Calculated properties

[r2SCAN+D3(BJ)+SOC] Hf2Zr5C3N4 (space group No. 8), neutral vacant zirconium site (VZr) (site 1 of 5), 42-atom host supercell, chemical potentials taken from the elemental phases (remark: doubtful: it includes the strain energy of another functional's geometry): E_f = 8.15 eV
[DFT (LDA)] NiAs-type MgSe (space group No. 194), neutral vacant selenium site (VSe), 36-atom simulation cell, Se-rich chemical potentials (remark: doubtful: it includes the strain energy of another functional's geometry): E_f = 4.27 eV